We ran rev-vdW-DF2 on Rh(CH3C(O)CHC(CH2)O)(C2H4)2(a) → Rh(C2H4)2(a) + CH3C(O)CHC(CH2)O(a) on rhodium (100) (remark: this method puts whole depositions too far uphill) and found that its reaction energy (each species adsorbed separately) is -0.67 eV.
When a rhenium-for-titanium substitution (ReTi) in rutile TiO2 in P4_2/mnm, tetragonal (charge 0, spin 3/2, about D2h symmetry, nucleus: O with 2 Ti at 1.95 Å and 1 Re at 2.00 Å, 2.0 Å from the atom with the most spin, mean of 4 alike) is calculated with r2SCAN on HSE06 geometries, the net spin on the atom (in its Voronoi cell) is 0.094 electrons.
When Ru-site B in amorphous Ru80P20 (unweighted average over sites) is calculated with PBEsol on r2SCAN geometries (remark: not checked against measurements; a learned potential made the glass; sites were chosen for an easy hop of the host's atom), the barrier to hop into a neighbouring Ru vacancy is 0.87 eV.
We ran HSE06-D3(BJ)//r2SCAN+rVV10 on the etch step (*Si)2(*SiCl)SiCl + ClF3(g) → (*Si)2SiClF + *SiCl(ClF2) (ClF3 breaking the Si-Si dimer bond) on Si(100)-(2×1), with one Cl on each dimer atom (1.18 nm² cell) (remark: its k-points omit Γ, so the gap may be too wide) and found that its calculated gap of the thin slab with its surface states (before the step) is 1.95 eV, its highest occupied level of the slab (before the step, relative to vacuum) is -6.55 eV, its lowest unoccupied level of the slab (before the step, relative to vacuum) is -4.60 eV, its calculated gap of the thin slab with its surface states (after the step, with any gaseous product gone) is 1.97 eV, its highest occupied level of the slab (after the step, with any gaseous product gone, relative to vacuum) is -7.38 eV and its lowest unoccupied level of the slab (after the step, with any gaseous product gone, relative to vacuum) is -5.41 eV.